{"formula": "TiCrC2", "sg": "R-3m", "xc": "r2SCAN meta-GGA", "remark": "the magnetic order is undecided", "magnetic moment per atom [μB per atom]": 0.45}
{"formula": "Dy2GaSi", "sg": "P21/m", "case": "(010) surface", "xc": "r2SCAN meta-GGA", "r²SCAN adsorption energy of CO [eV]": -2.19}
{"formula": "monoclinic Cu2Ga2STe3", "sg": "C2, no. 5", "xc": "HSE06 hybrid DFT", "computed minimum direct band gap [eV]": 1.42}
{"formula": "orthorhombic HgMg2Te3", "sg": "Cmc21, no. 36", "xc": "r2SCAN meta-GGA", "formation energy from the elements [eV atom⁻¹]": -0.76}
{"formula": "triclinic Bi2La4O9", "sg": "P1, no. 1", "case": "start: r²SCAN", "xc": "GW (G0W0 from r2SCAN)", "computed energy gap [eV]": 4.15}
{"formula": "tetragonal GeMoSi", "sg": "P4/nmm, no. 129", "xc": "r2SCAN meta-GGA", "G [GPa]": 141, "Young's modulus [GPa]": 337}
{"formula": "tetragonal CO48Sn24", "sg": "P-4, no. 81", "case": "without spin polarization", "xc": "r2SCAN meta-GGA", "computed energy gap [eV]": 0.00}
{"formula": "orthorhombic CeOSi", "sg": "Cmcm, no. 63", "xc": "r2SCAN meta-GGA", "computed energy gap [eV]": 0.00}
{"formula": "tetragonal Cl5Cs2NbS", "sg": "I4mm, no. 107", "xc": "r2SCAN+rVV10", "magnetic moment per atom [μB per atom]": 0.00}
{"formula": "orthorhombic Al5La2Rh3", "sg": "Ibam, no. 72", "xc": "r2SCAN meta-GGA", "mass density [g/cm^3]": 6.27, "E_compound − E_competing phases [meV per atom]": 59, "E_coh [eV atom⁻¹]": 5.06, "DOS(EF) [per eV per atom]": 0.54}
{"formula": "tetragonal AlInSb2", "sg": "P-4m2, no. 115", "xc": "r2SCAN meta-GGA", "mean atomic volume [Å^3/atom]": 32.1}
{"formula": "orthorhombic Li2Mg7", "sg": "Immm, no. 71", "case": "without spin polarization", "xc": "r2SCAN+rVV10", "formation energy from the elements [eV atom⁻¹]": -0.01}
{"formula": "orthorhombic O6PbSrTi2", "sg": "Amm2, no. 38", "xc": "r2SCAN+U", "first-step weight loss due to O2 release [%]": 2.2}
{"formula": "orthorhombic Ca3Pd6Sb5", "sg": "Pmmn, no. 59", "xc": "r2SCAN meta-GGA", "mass density [g/cm^3]": 7.57, "E_compound − E_competing phases [meV per atom]": -1, "E_coh [eV atom⁻¹]": 3.93, "DOS(EF) [per eV per atom]": 0.32}
{"formula": "Si2BAs", "sg": "I-42d", "case": "interstitial Mg", "xc": "a hydrogen-like model (on r2SCAN's band mass)", "remark": "a hydrogen-like estimate", "donor depth below Ec [eV]": 0.03, "ionization energy of the deepest defect level, measured from the nearer band edge [eV]": 0.12}
{"formula": "hexagonal AlIrU", "sg": "P-62m, no. 189", "xc": "r2SCAN meta-GGA", "G [GPa]": 54, "Young's modulus [GPa]": 144}